First-principles data

1. Cd2Zn3Te5 (Cm), neutral H interstitial, 30-atom cell: HSE06 hybrid DFT (remark: doubtful: two programs disagree under PBEsol) largest spin moment on one atom 0.431 μB